DFT results

zinc-blende SiC, Zn-for-Si substitution (Zn_{Si}), charge -2, no free-carrier scattering, 1e20 defects/cm³; HSE06 (partly with r²SCAN force constants) + T-matrix and Boltzmann transport (remark: the same calculation in r2SCAN missed its lab check on dopants that give free carriers); mean rate of pure mass-difference scattering of phonons by defects at 2 THz 0.13 ns⁻¹; mean rate of pure mass-difference scattering of phonons by defects at 3 THz 0.81 ns⁻¹; mean rate of pure mass-difference scattering of phonons by defects at 4 THz 3.6 ns⁻¹; mean rate of pure mass-difference scattering of phonons by defects at 6 THz 56 ns⁻¹; mean rate of pure mass-difference scattering of phonons by defects at 8 THz 120 ns⁻¹; mean rate of pure mass-difference scattering of phonons by defects at 12 THz 47 ns⁻¹